Simulation summary

DFT-PBEsol run on cubic NaWO3(310) slab (space group Pm-3m) finished: surface formation energy = 1.2 J/m²
r2SCAN+rVV10 run on cubic LiHf2S4(310) slab (space group Fd-3m) finished: surface formation energy = 0.9 J/m²